Crystal	Space group	System	Method	Remark	Result
amorphous oxide with a metal composition of In:Ga:Zn = 2:1:1	-	In atom (bonded to 5 O; 3.03 Å from the defect) at interstitial H (charge -1; as H on metal; nearest metals Zn at 1.7 Å, In at 1.9 Å, In at 2.6 Å, Zn at 2.7 Å and In at 3.0 Å)	LAK on r2SCAN geometries	such values missed their lab check, which had only other elements; a learned potential made the glass; usually not the lowest form at this charge	indium-115 quadrupolar coupling C_Q 205 MHz
the transition state of the gas-phase silylation PtCl2(CO)2 + Si2H6 → Pt(SiH3)Cl(CO)2 + SiH3Cl	-	singlet path, step 1 of 2	ωB97X-D3(BJ)	-	modulus of the imaginary frequency ω‡ 209 cm^-1; Pt···Si separation in the additional bonding contact between the reactants 2.78 Å; Mayer bond index of the additional Pt–Si bond joining the two reactants 0.17; net charge of the first reactant fragment from Hirshfeld population analysis 0.09 e
cubic BAs	#216	La<sub>B</sub>, neutral, La relaxed off-center, defect concentration 1 × 10²⁰ cm⁻³	r2SCAN + T-matrix and Boltzmann transport	this method missed its lab check; rough, as an atom is too loosely held to be harmonic; its structure depends on the supercell's size	κ<sub>ph</sub> at T = 200 K 87.8 W/(m K); κ<sub>ph</sub> at T = 400 K 65.4 W/(m K); κ<sub>ph</sub> at T = 600 K 56.0 W/(m K)
product-side complex on the gas-phase pathway from Al(CH<sub>3</sub>)<sub>3</sub> + Si(NH<sub>2</sub>)<sub>4</sub> to Al(CH<sub>3</sub>)<sub>2</sub>(NH<sub>2</sub>) + Si(CH<sub>3</sub>)(NH<sub>2</sub>)<sub>3</sub>	-	singlet; second reactant: a molecular model of an amino group; surface modeled: silicon nitride	ωB97X-D3(BJ)	-	S − S(separated reactants) at 298 K and 1 bar -163.6 J/(mol K); Al···N separation in the additional bonding contact between the reactants 2.06 Å; Mayer bond index of the additional Al–N bond joining the two reactants 0.53; net charge of the first reactant fragment from Hirshfeld population analysis -0.10 e
Si–C acid hydrolysis by H<sub>3</sub>O⁺(aq) in SiC or SiCO modeled as a Si(OH)<sub>3</sub>-CH<sub>2</sub>SiH<sub>3</sub> cluster	-	3 extra explicit H2O, [etchant] = 1 M, dissociative mechanism	DLPNO-CCSD(T)/CBS//B3LYP-D4 plus ωB97M-V/SMD solvation	this method missed its lab check; probably too high, as the hydronium must stay beside the bond	G<sub>rel</sub> of the reactant complex (RC) at 25 °C, with the infinitely separated reactants set to zero 30.4 kJ/mol; Gibbs energy at 25 °C of the hydrogen-transfer transition state TS1 with respect to the infinitely separated reactants 170.7 kJ/mol; ΔG(IM1) vs. separated reactants (bond intact, 25 °C) 146.5 kJ/mol; ΔG of TS2 vs. separated reactants (Si–C cleavage + H transfer, 25 °C) 158.3 kJ/mol; relative Gibbs free energy of intermediate 2 at 25 °C (bond broken and not replaced, separated reactants = 0) 142.4 kJ/mol; Gibbs energy of the third intermediate relative to the separated reactants (with the bond broken and nothing in its place, 25 °C) 121.6 kJ/mol
P-doped Σ5 (210)[001] symmetric tilt grain boundary of bcc Mo	-	most favorable segregation site, 1 solute per 0.89 nm²	DFT (r2SCAN)	-	d<sub>min</sub>(P-Mo) at the P solute 2.45 Å; QTAIM charge of the P solute -1.22 e; Voronoi volume V<sub>V</sub> of solute P 12.9 Å3
O vacancy with two H inside, in amorphous InGaZnO (cation ratio In:Ga:Zn = 2:3:1)	-	average over sites	HSE06 + transition-state theory with r2SCAN prefactors	a learned potential made the glass; not checked against measurements	decimal logarithm of the per-second rate of the lowest-barrier step from two metal-bonded H to one metal-bonded H plus a hydroxyl group at 100 °C, charge 0 -4.8; decimal logarithm of the per-second rate of the lowest-barrier step from two metal-bonded H to one metal-bonded H plus a hydroxyl group at 250 °C, charge 0 0.3; decimal logarithm of the per-second rate of the lowest-barrier step from two metal-bonded H to one metal-bonded H plus a hydroxyl group at 400 °C, charge 0 3.2
the reaction RhCl(CO)2* → RhCl(CO)* + CO* on Rh(111) precovered with 6.0 H per nm²	-	1.01 nm² cell	rev-vdW-DF2	this method missed its lab check on clean surfaces' barriers; the saddle has no imaginary mode on a rigid slab; the saddle is mainly another motion than the bond's breaking	E<sub>a</sub> from the adsorbed reactant 0.13 eV; transition-state energy relative to the gas-phase reactant -3.24 eV; transition-state destabilization relative to the clean surface, both energies referenced to the gas (positive = less stable) 0.05 eV
gaseous GeCl2(OtBu)⁺	-	singlet, cation of: (tert-butoxo)dichlorogermanium	ωB97X-D3(BJ)	the ion is at best metastable	distance from the germanium centre to a ligand chlorine atom 2.053 Å; interatomic distance d(Ge-O) 1.676 Å; θ(Cl–Ge–Cl) 117 °; narrowest Cl–Ge–O angle 116 °; maximum bond angle θ(Cl-Ge-O) 127 °
MgO	Fm-3m	Au on Mg's site	DFT (r2SCAN)	-	distance between Au and its nearest neighbor O in the +3 charge state 2.02 Å; Δr(Au) from the lattice site, q = +3 0.00 Å
AlEt3 adsorbed on bare β-Ga2O3(010)	-	adsorbed as the whole molecule, 0.73 per square nanometre	rev-vdW-DF2//r2SCAN+rVV10	not checked against measurements; partly dissociated, with a bond stretched by over 18%; counts from the monomer, though the vapour can be largely dimers; the surface is metastable, as it has a lower form; at best metastable, as a reacted form is lower in r2SCAN+rVV10	binding energy to the surface (negative if bound) -2.75 eV
CoSi<sub>2</sub>	#225	Si<sub>i</sub>	RPBE	the same calculation in r2SCAN missed its lab check on diffusion in compounds; its lowest form is Si on Co's site plus Co interstitial	activation energy for migration 2.59 eV; Q (formation plus migration), stoichiometric crystal at 300 °C 3.85 eV; activation energy for migration, measured from the lowest-lying metastable configuration on the path 1.54 eV
the gas-phase dissociation ZnFCl → ZnF + Cl	-	-	CCSD(T)//ωB97X-D3(BJ)	not checked against measurements	BDE at 0 K 4.45 eV
near-interfacial N-DB (backed by 2 Si, H added) in the Si<sub>4</sub>O<sub>5</sub>N<sub>2</sub>/Si(001) stack	-	d<sub>int</sub> = 3.7 Å (in a-Si<sub>4</sub>O<sub>5</sub>N<sub>2</sub>, from interface #2)	hybrid DFT (HSE06)	one site in one model; shallow levels aren't counted; a lower structure may be missing	single stable charge state over the full range of E<sub>F</sub> in the Si gap 0.00 e
RuOF<sub>4</sub> on Ru(0001)	-	-	rev-vdW-DF2	-	adsorption zero-point energy difference, adsorbed minus free state -0.02 eV; total net Bader charge summed over the adsorbate atoms -1.75 e; adsorption-induced work function change at a coverage of one adsorbate per 1.02 nm² 1.15 eV; highest-frequency harmonic mode of the adsorbate 601 cm^-1
amorphous In-Zn mixed oxide with a molar In-to-Zn ratio of 1:2	-	O atom (bonded to 3 In and 1 Zn; 3.61 Å from the defect) at interstitial H (charge +1; as a hydroxyl; nearest metals Zn at 2.3 Å, In at 2.6 Å, In at 2.8 Å, In at 2.9 Å and Zn at 3.2 Å)	DFT (r2SCAN)	not checked against measurements; a learned potential made the glass; without the cell's charged background, about 0.2 eV higher per unit of positive charge; with the core hole its sign may differ	ΔE<sub>B</sub>(O 1s, initial state) with respect to the pristine-film O average 0.41 eV; initial-state chemical shift of the O 1s XPS binding energy from the same atom's defect-free value 0.22 eV
shorted BaTiO<sub>3</sub>-based FeCAP (P4mm phase, (001) orientation) with Al(001) electrodes	-	16 cation planes thick, ending in TiO2 below and BaO above, fcc Al strained to fit the film, abrupt single-domain model, polarized toward the top interface, polarity named as it started	TASK on r2SCAN+rVV10 geometries	not checked against measurements; the film lost most of its polarization as it relaxed; an electrode reconstructed; carriers spilled into the film in r2SCAN+rVV10, so barriers and fields reflect a pinned band edge, not the interface; rough, as the potential in the film isn't linear	internal electric field along the film normal (positive along the polarization) -1.3 MV/cm
CH<sub>2</sub>NCH* ⟶ CH<sub>2</sub>NC* + H* at the Ni-terminated (100) facet of δ-phase Ni<sub>2</sub>Si (lattice constants b < a < c)	-	-	RPBE//rev-vdW-DF2	-	E<sub>a</sub> from the adsorbed reactant 1.10 eV
2H-WSe<sub>2</sub>:Nb (P63/mmc, [Nb] = 3.2×10²⁰ cm⁻³, 2% of W sites)	-	layered bulk crystal, periodic neutral dopants, pristine r2SCAN+rVV10 cell, no SOC	r2SCAN on r2SCAN+rVV10 geometries	the same calculation in HSE06 missed its lab check	c-axis optical mass m*<sub>opt</sub> (undoped host, rigid bands, same hole concentration) 0.962 m₀; optical mass m*<sub>opt</sub> normal to c (undoped host, rigid bands, same hole concentration) 0.810 m₀
an isolated pair of neutral Kr and Cs atoms	-	lowest electronic state found, classical scattering by the repulsive part of the potential, by centre-of-mass energy	scalar-relativistic ωB97M-V	not checked against measurements	σ<sub>m</sub> at 100 eV 6.13 Å²; σ<sub>m</sub> at 300 eV 3.58 Å²; σ<sub>m</sub> at 1000 eV 1.88 Å²; σ<sub>m</sub> at 3000 eV 0.979 Å²
interstitial nitrogen at the coincidence boundary between RuAl(110) and the Ti-terminated TiN(111) surface	-	1.64 nm² of interface per solute atom, surface cell ratio 13:21, relative rotation 11.3°, residual TiN strain 1.7% / -1.2%	RPBE	the same calculation in r2SCAN missed its lab check; an idealized interface, with no sites tried inside the TiN; the conductor would break within itself first	ΔW<sub>sep</sub> per solute atom (Rice-Wang), solute on the TiN fracture surface, negative for embrittlement -0.98 eV
gas-phase reaction SiCl(CH3)3 + cyclo[OSiH2OSiH2] → Si(CH3)3(OSiH2OSiH2Cl)	-	second reactant: a molecular model of a siloxane ring of two Si; surface modeled: silica	ωB97X-D3(BJ)	-	length of the reacting Si–Cl bond in the first reactant 2.08 Å; Mayer bond order of the first reactant's reacting silicon–chlorine bond 1.09; q(Si) (Hirshfeld, reactant 1) 0.39 e; Si–O interatomic distance for the bond undergoing reaction in the second reactant 1.68 Å; Si-O Mayer BO (reacting bond, reactant 2) 1.06; reaction-site Si charge in the second reactant from Hirshfeld population analysis 0.5 e
the aqueous equilibrium [TaO(OH)3(H2O)2] + C6H6O ⇌ [Ta(C6H5O)(OH)4(H2O)] + H2O	-	ligand, in any protonation state: phenolate	DLPNO-CCSD(T)/CBS//B3LYP-D4 plus ωB97M-V/SMD solvation with no outer waters	not checked against measurements, and ωB97M-V/SMD's mean absolute error on binding constants is 8.1 log units	base-10 logarithm of the equilibrium constant at 25 °C -1.8
monoclinic ZrO<sub>2</sub>	#14	H<sub>i</sub>, total magnetization (μB): 1 for q = 0, 0 for q = -1, metastable minimum for q = 0	DD-r2SCAN + one-dimensional multiphonon theory with HSE06 coupling	one charge is never the lowest (negative U); such values missed their lab check badly, and real capture can be far faster	electron-capture cross section of the 0 charge state at 300 K, direct multiphonon process 3.4e-17 cm²